Calculated properties

* AlN in P63mc, cleavage along a (10-10) plane doped with Ge at Al sites, WZ phase, Ge coverage of the plane 1.62 nm⁻² = 1 per 4 primitive surface cells, cell charge q = 0, interlayer distance at the cut 1.79 Å, both surfaces Al–N terminated: r²SCAN+rVV10 on r²SCAN geometries (remark: not checked against measurements; may depend on the slab's thickness) relaxed ΔW_sep per Ge atom (bulk-to-surface E_seg, negative if embrittling) -2.93 eV, relative change in relaxed work of separation with respect to the pure crystal -14.5 %, relaxed work of separation W_sep (both surfaces combined) 4.48 J/m2